Task: estimate the HSE06 on r2SCAN geometries result for an In atom (bonded to 5 O at 2.03 to 2.38 Å) in amorphous InGaZnO4 of low density (4.75 g/cm³) (defect-free, quenched sample 4) (remark: such values missed their lab check, which had only other elements; a learned potential made the glass).
Answer: quadrupole coupling C_Q of ¹¹⁵In 246 MHz